According to r²SCAN+rVV10, a top Sn atom (originally bonded to 5 O) carrying 2 CF3COO (the surface has 2 H on its O atoms) on adsorbate-free rutile-type SnO2(110) (A = 1.29 nm² per surface cell) (remark: a state may be metastable; sensitive to the slab's thickness) has a Bader net atomic charge (NAC) of Sn of 2.58 e, a total ligand charge by Bader partitioning of -1.37 e, an outward relaxation of the Sn atom of 0.81 Å, a shortest surface bond of the Sn atom of 2.04 Å and a number of remaining Sn–surface bonds of 4.
At the r²SCAN level, Sn at the Ta position (Sn(Ta)) in ferroelectric TaLiO3 (R3c) shows a net atomic charge of Sn from Bader analysis, defect charge state +3 of 2.58 e and a net atomic charge of Sn from Bader analysis, defect charge state -1 of 2.63 e.
At the r²SCAN level, Sn on Hf's site in HfO2 (P42/nmc) (remark: this charge state isn't settled) shows a net atomic charge of Sn from Bader analysis, defect charge state +2 of 2.58 e.
According to r²SCAN+rVV10, a top Sn atom (originally bonded to 6 F) on SnF4(001) (1.65 nm² cell) has a Bader net atomic charge (NAC) of Sn of 2.87 e and a shortest surface bond of the Sn atom of 2.03 Å.
According to HSE06, Sn_W defect in a free-standing 2H-WSe2 monolayer (remark: such sites, shapes and spins missed their lab check) has a Bader charge on Sn (q = -1) of 1.40 e, a net spin magnetic moment (q = -2) of 0.0 Bohr magnetons, a d(Sn–Se) to the nearest neighbour at q = -2 of 2.64 Å and a Bader charge on Sn (q = -2) of 1.43 e.
According to r²SCAN+rVV10, Sn at the Al position (Sn(Al)) in cubic ordered In0.75Al0.25As (P-43m) (ordered alloy) has a net atomic charge of Sn from Bader analysis, defect charge state +1 of 0.87 e.
At the r²SCAN level, Sn at the Ga position (Sn(Ga)) in zinc-blende GaAs (F-43m) shows a net atomic charge of Sn from Bader analysis, defect charge state +1 of 0.86 e.
At the r²SCAN+rVV10 level, Sn at the Ge position (Sn(Ge)) in alpha-GeTe shows a net atomic charge of Sn from Bader analysis, defect charge state 0 of 0.64 e.